Calculated properties

compound  system  functional  remark  result
F interstitial at the TiGe₂/Ge interface with TiGe₂(010) ∥ Ge(001)  2D concentration of 1.24×10¹⁴ atoms per cm²  r²SCAN  another sort of site lies lower; the contact is strongly strained; an idealized interface; this method failed its lab check  relative energy of an interstitial in bulk germanium (main interface site as zero) 1.59 eV; impurity energy on the Ge sublattice in the first atomic plane of TiGe₂, referenced to the principal interfacial site -0.59 eV; interfacial interstitial energy relative to the main interface site 0.00 eV; relative energy of an interstitial in the bulk of TiGe₂ (main interface site as zero) 1.35 eV; energy for Ge-site substitution in the TiGe₂ interior with respect to the main interfacial site 1.19 eV
NiSi₀.₅Ge₀.₅(101̄)/Si₀.₅Ge₀.₅(111) interface with Mo substituted for Ni  2D concentration of 1.88×10¹⁴ atoms per cm²  r²SCAN  an idealized interface; this method failed its lab check  solute energy relative to the main interface site (substituted for Ni, second atomic layer on the NiSi₀.₅Ge₀.₅ side) 0.00 eV; energy for Ni-site substitution in the NiSi₀.₅Ge₀.₅ interior with respect to the main interfacial site 0.85 eV
TiGe₂(010)/Ge(001) interface with S substituted for Ge  2D concentration of 1.24×10¹⁴ atoms per cm²  r²SCAN  the contact is strongly strained; an idealized interface; this method failed its lab check  substitutional impurity energy in the bulk of the germanium, referenced to the principal interfacial site 3.19 eV; energy change on moving the dopant from the main interface site to the Ge lattice site in the seventh atomic layer on the Ge side 3.03 eV; relative energy (Ge site in the 3rd Ge atomic layer vs. main interface site) 2.04 eV; energy with respect to the main interfacial site when replacing Ge in the first atomic layer of germanium 0.71 eV; impurity energy on the Ge sublattice in the first atomic plane of TiGe₂, referenced to the principal interfacial site 0.00 eV; solute energy relative to the main interface site (substituted for Ge, second atomic layer on the TiGe₂ side) 0.17 eV
interfacial Pb_Ge or Pb_Si defect in the Si₀.₅Ge₀.₅/Si(001) heterostructure  2D concentration of 1.69×10¹⁴ atoms per cm²  r²SCAN  the alloy is an ordered stand-in  energy for Si-site substitution in the Si₀.₅Ge₀.₅ interior with respect to the main interfacial site 0.01 eV; energy for Ge-site substitution in the Si₀.₅Ge₀.₅ interior with respect to the main interfacial site 0.03 eV
In in place of Ge at the interface of Al(001) on Ge(001)  1.55×10¹⁴ per cm²  r²SCAN  an idealized interface; this method failed its lab check  substitutional impurity energy in the bulk of the germanium, referenced to the principal interfacial site 0.81 eV; relative energy ΔE (Ge site, Ge atomic layer 6, main interface site = 0) 0.68 eV; relative energy (Ge site in the 3rd Ge atomic layer vs. main interface site) 0.50 eV; substitutional impurity energy in the second atomic plane of germanium, referenced to the principal interface site 0.00 eV; energy with respect to the main interfacial site when replacing Ge in the first atomic layer of germanium 0.16 eV; substitutional impurity energy in the bulk of the aluminum, referenced to the principal interfacial site 0.91 eV
As substituting for Ge at the NiGe(001)/Ge(001) interface  2D concentration of 1.03×10¹⁴ atoms per cm²  HSE06  the contact is strongly strained; an idealized interface; the same calculation in r2SCAN failed its lab check  substitutional impurity energy in the bulk of the germanium, referenced to the principal interfacial site 1.05 eV; relative energy (Ge site in the 3rd Ge atomic layer vs. main interface site) 0.28 eV; substitutional impurity energy in the second atomic plane of germanium, referenced to the principal interface site 0.11 eV; energy with respect to the main interfacial site when replacing Ge in the first atomic layer of germanium 0.00 eV; energy for Ge-site substitution in the NiGe interior with respect to the main interfacial site 0.60 eV
Si→C substitution at the CoSi₂/Si(111) interface (type B)  2D concentration of 1.95×10¹⁴ atoms per cm²  r²SCAN  another sort of site lies lower; a nearly equal site gives another shift; the contact is strongly strained; a lone dopant may differ; an idealized interface; this method failed its lab check  substitutional impurity energy in the bulk of the silicon, referenced to the principal interfacial site -0.03 eV; relative energy ΔE (Si site, Si atomic layer 6, main interface site = 0) -0.03 eV; relative energy (Si site in the 3rd Si atomic layer vs. main interface site) 0.00 eV; substitutional impurity energy in the second atomic plane of silicon, referenced to the principal interface site 0.01 eV; energy with respect to the main interfacial site when replacing Si in the first atomic layer of silicon 0.73 eV; energy for Co-site substitution in the CoSi₂ interior with respect to the main interfacial site 0.52 eV
Ti₃SiC₂(0001)/4H-SiC(0001) interface with interstitial hydrogen  2D concentration of 3.05×10¹⁴ atoms per cm²  r²SCAN  a nearly equal site gives another shift; an idealized interface; this method failed its lab check on Si and Ge  energy difference between an interstitial deep in the 4H-SiC layer and the main interface site, E_interstitial − E_interface 2.41 eV; interfacial interstitial energy relative to the main interface site 0.00 eV; relative energy of an interstitial in the bulk of Ti₃SiC₂ (main interface site as zero) 0.04 eV